{"formula": "C6H9Br2IN2", "sg": "P-1", "xc": "r²SCAN+rVV10", "electron DOS mass mde [m_0]": 8.8, "300 K effective density of conduction-band states NC [cm^-3]": 6.5e+20, "energy offset of the second conduction band from the first [eV]": 0.33, "effective mass of a hole (m*h) [m_0]": 6.7, "density of states effective mass of holes [m_0]": 9.6, "effective DOS Nv (T = 300 K) [cm^-3]": 7.5e+20}